O vacancy near the interface of monoclinic-phase HfO2(001) on an amorphous SiO2 layer, 0.2 Å into the monoclinic HfO2 from interface 1, at a site bonded to 2 Hf + 1 Si; HISS (remark: one site in one model; one charge is only metastable; the defect moves or rebonds away from this site; the same calculation in HSE06 missed its lab check); E(+2/+1) − E_v, m-HfO2: 7.07 eV